Computed values

[RPBE] interstitial C impurity at an asymmetric Σ27 grain boundary in fcc Cu, (1 -4 1)/(-11 -4 5), misorientation 35.4°, site no. 22 of 65 in order of increasing energy from a machine-learning potential, 1.23 solutes per nm² (remark: not checked against measurements): energy of segregation from the most favorable bulk Cu site (negative for exothermic segregation) = -0.47 eV